First-principles data

At the r²SCAN+rVV10 (on a learned potential's structures, which DFT didn't relax again where its forces were small, with any size correction from that potential's own relaxations) level, lithium lead iodide (P2_1/m) (remark: here with no correction for the supercell's size) shows an activation energy for iodine migration by the vacancy mechanism along the most favourable path of 0.191 eV.
According to r²SCAN+rVV10 (on a learned potential's structures, which DFT didn't relax again where its forces were small, with any size correction from that potential's own relaxations), PbGe2I6 (R-3m) (remark: here with no correction for the supercell's size) has an activation energy for iodine migration by the vacancy mechanism along the most favourable path of 0.66 eV.